We ran PET-MAD-S 1.6 (machine-learned potential) on α-GaN (-2.25% (0001) biaxial strain) and found that its mean lattice thermal conductivity at 300 K is 254.1 W/(m K), its lattice thermal conductivity across the c axis at 300 K is 254.7 W/(m K), its lattice thermal conductivity along the c axis at 300 K is 253.0 W/(m K) and its mean lattice thermal conductivity at 300 K with a single isotope of each element is 346.6 W/(m K). Experiment gives GaN (P63mc) a thermal conductivity of 2 W/(cm K), or 200 W/(m K) (single crystal, 1e+18 carriers per cm³, in the basal plane, 298 K, n-type, laser flash). Experiment gives unstrained GaN (P63mc) a thermal conductivity of 200 W/(m K) (along c). Experiment gives unstrained GaN (hexagonal, P63mc) a thermal conductivity of 210 W/(m K).

When GaAl2P3 [I-4m2] is calculated with PET-OMat-S (machine-learned potential), the mean lattice thermal conductivity at 300 K is 40.74 W/(m K), the lattice thermal conductivity across the c axis at 300 K is 46.12 W/(m K) and the mean lattice thermal conductivity at 300 K with a single isotope of each element is 41.62 W/(m K).

We ran PET-MAD-S 1.6 (machine-learned potential) on ε-FeSi [P2₁3] and found that its mean lattice thermal conductivity at 300 K is 17.10 W/(m K) and its mean lattice thermal conductivity at 300 K with a single isotope of each element is 17.38 W/(m K). Measurements on it find a thermal conductivity of 10.1 W/(m K) (293 K).

When LiBaF3 [Pm-3m] (+1% uniaxial strain along [001]) is calculated with PET-OMat-S (machine-learned potential), the mean lattice thermal conductivity at 300 K is 2.025 W/(m K), the lattice thermal conductivity across the c axis at 300 K is 2.127 W/(m K), the lattice thermal conductivity along the c axis at 300 K is 1.821 W/(m K) and the mean lattice thermal conductivity at 300 K with a single isotope of each element is 2.033 W/(m K).